Simulation summary

Q: What does DFT-r2SCAN give for ordered Zr₀.₅Hf₀.₅O₂ (Pmmn, No. 59)?
A: The calculated energy gap is 4.8 eV.

Q: What does PET-OMat-S (machine-learned potential) give for ThFeB4 (Cmmm)?
A: The bulk modulus B is 218 GPa.

Q: What does DFT-PBEsol give for ordered Mg₀.₅Zn₀.₅Se (R3m, No. 160)?
A: The electron band mass is 0.12 m_0.

Task: estimate the DFT (LDA) result for wurtzite ZnS (112̄0) (t_film = 3.8 Å).
Answer: CBM depth below vacuum 3.6 eV
Experimentally, ZnS (zincblende, F-43m) has an electron affinity of 3.9 eV.

Q: What does PET-MAD-S 1.6+D3(BJ) (machine-learned potential) give for Te substituting for Sb in InAlSb2 (P-4m2) (1 in 16)?
A: The ΔE_sub is -0.3 eV.

Q: What does SevenNet-0 (machine-learned potential) give for KMo₃Te₃ (0001) (P6₃/m, No. 176) (t_film = 4.6 Å)?
A: The surface energy σ is 0.6 J/m^2.

Task: estimate the SCAN result for the point defect As_P⁰ (site 3 of 4) in ordered In₀.₆Ga₀.₄P₀.₈As₀.₂ (Cm, No. 8) (30-atom supercell).
Answer: calculated largest eigenvalue gap in the neighborhood of the Fermi level 0.690 eV and calculated E_LUMO − E_HOMO 0.690 eV

Task: estimate the PBE+D2 result for the point defect V_S⁰ in MoSSe (P6̄m2, No. 187) (24-atom supercell).
Answer: calculated E_LUMO − E_HOMO 0.083 eV

Task: estimate the DFT-PBEsol result for ordered In₀.₇₅Ga₀.₂₅P₀.₅As₀.₅ (Pm, No. 6).
Answer: In–neighbour distance averaged over the 4 closest atoms 2.583 Å and Ga–neighbour distance averaged over the 4 closest atoms 2.435 Å

Q: What does PET-OMat-S (machine-learned potential) give for ordered Sc₀.₅Al₀.₅N (P3m1, No. 156)?
A: The heat of formation is -1.5 eV per atom.

Task: estimate the DFT-PBEsol result for the point defect W_Zr in Zr₂CSe (R3̄m, No. 166) (1 out of 14).
Answer: unit cell dimension a 3.439 Å, lattice parameter c 18.66 Å, average distance from the dopant site to its 3 nearest neighbors 2.132 Å and change in average atomic volume -1.188 %

Q: What does MACE-MPA-0 (machine-learned potential) give for ordered InP₀.₅As₀.₅ (R3m, No. 160)?
A: The volume per atom is 28 Å³ per atom.

Q: What does DFT-r2SCAN give for the point defect V_Ti⁰ in TiPtSi (Pnma, No. 62) (24-atom cell, chemical potentials of the pure elements)?
A: The energy of formation is 3.1 eV.

Q: What does r2SCAN+rVV10 give for HfCr₂ (101̄0) (P6₃/mmc, No. 194) (t_film = 13.0 Å)?
A: The density of states within about 0.2 eV of the Fermi energy is 0.895 states/eV per atom.

Task: estimate the PBE+D3(BJ) result for ordered GaP₀.₅As₀.₅ (100) (Pmn2₁, No. 31) (t_film = 7.9 Å).
Answer: ionisation energy 5.3 eV

Q: What does HSE06@PBE give for β-AlGaO₃ (100) (t_film = 20.9 Å)?
A: The ionisation energy is 8.1 eV.

Task: estimate the SCAN result for ordered Sc₀.₇₅In₀.₂₅N (010) (P2₁/m, No. 11) (t_film = 8.1 Å) (remark: doubtful: it includes the strain energy of another functional's geometry).
Answer: surface energy σ 2.7 J/m^2

Q: What does DFT-PBEsol give for the (010) surface of NaAlO2 (Pna21) (10.6 Å film) (remark: doubtful: it includes the strain energy of another functional's geometry)?
A: The surface energy σ is 1.5 J/m^2.

Task: estimate the RPBE result for the point defect N_O (site 3 of 4) in LiTi₂O₄ (Imm2, No. 44) (1 out of 20) (remark: doubtful: it includes the strain energy of another functional's geometry).
Answer: ΔE_sub 2.5 eV

Task: estimate the DFT-PBE result for the point defect Nb_V⁰ (site 2 of 2) in NbWV₂O₈ (Cmm2, No. 35) (24-atom cell, chemical potentials of the pure elements) (remark: doubtful: it includes the strain energy of another functional's geometry).
Answer: energy of formation 0.4 eV

Task: estimate the DFT-PBEsol result for NaNCO (R3m).
Answer: calculated largest eigenvalue gap in the neighborhood of the Fermi level 4.461 eV and calculated E_LUMO − E_HOMO 4.461 eV

Q: What does PBE+D3 give for GaSb?
A: The volume per atom is 30 Å³ per atom.

Q: What does PET-OMAD-S (machine-learned potential) give for ordered AlAs₀.₇₅P₀.₂₅ (P4̄3m, No. 215)?
A: The volume per atom is 22 Å³ per atom.

Task: estimate the DFT-PBEsol result for the point defect Al_In (next to 10 Au and 2 Ni) in Ni₅Au₇AgIn₃ (Amm2, No. 38) (1 out of 6).
Answer: ΔE_sub -0.7 eV

Q: What does DFT (LDA) give for ordered Ge₀.₅Si₀.₅O₂ (110) (C222₁, No. 20) (t_film = 10.0 Å)?
A: The CBM depth below vacuum is 4.6 eV.

Q: What does DFT-r2SCAN give for PdNi₅ (001) (P2/m, No. 10) (t_film = 18.3 Å)?
A: The density of states within about 0.2 eV of the Fermi energy is 1.195 states/eV per atom, the electron spin polarization in an energy window around E_F is -76.27 % and the maximum atom-resolved spin moment is 0.857 μB.

Task: estimate the DFT-PBEsol result for the point defect B_C in a sheet of C (biaxially strained in plane by +3.2%, doped at 1 in 32).
Answer: calculated E_LUMO − E_HOMO 0.000 eV

Task: estimate the DFT-PBEsol result for pyrite-type PdSe₂ (001) (t_film = 12.5 Å).
Answer: surface energy σ 0.4 J/m^2

Q: What does TASK give for the point defect Si_Ga (next to 4 As) in Ga₂AlPAs₂ (P3m1, No. 156) (with 25% silicon) (remark: doubtful)?
A: The net spin magnetization integrated over the cell is 0.181 μB and the maximum atom-resolved spin moment is 0.036 μB.

Q: What does r2SCAN+SOC give for the (110) surface of Li2AuGa (F-43m) (4.4 Å film) (remark: doubtful: it includes the strain energy of another functional's geometry)?
A: The surface energy σ is 0.8 J/m^2.

Task: estimate the DFT (LDA) result for TiTaSi4 (C2).
Answer: density of states within about 0.4 eV of the Fermi energy 0.412 states/eV per atom

Task: estimate the EAM (force field) result for Ru (112̄0) (t_film = 6.8 Å).
Answer: surface energy σ 3.2 J/m^2